DFT results

r2SCAN+rVV10 predicts that the reaction HfCl4 → HfCl3* + Cl* at a full inhibitor layer of bis(dimethylamino)dimethylsilane (bound by SiMe2(NMe2)2 + H* → SiC4H12N* + C2H7N; 1.7 per nm²), less one molecule per cell, on amorphous HfO2 surface bearing 6.7 OH groups per nm² (supercell area of 1.19 nm²) (remark: one patch of a glass that a learned potential made) has a d(Hf–O) of the reacting pair at the TS of 3.07 Å, a shorter of the two reacting Cl-Hf distances at the TS of 2.61 Å and a longer of the two reacting Cl-Hf distances at the TS of 3.43 Å.
r2SCAN+rVV10 predicts that the reaction [C2F3O2]* + Hf(NMe2)4 → NMe2* + [C2F3O2]Hf(NMe2)3 (Hf(NMe2)4 = tetrakis(dimethylamido)hafnium) at a full inhibitor layer of CF3COOH (bound by CF3COOH + OH* → C2O2F3* + H2O; 3.4 per nm²), less one molecule per cell, on amorphous SiO2 surface bearing 4.1 OH groups per nm² (supercell area of 1.45 nm²) (remark: an unconfirmed saddle; one patch of a glass that a learned potential made; the slab has a lower form) has a d(Hf–O) of the reacting pair at the TS of 3.97 Å, a d(N–Si) of the reacting pair at the TS of 2.81 Å, a d(Hf–N) of the reacting pair at the TS of 2.12 Å and a d(O–Si) of the reacting pair at the TS of 1.67 Å.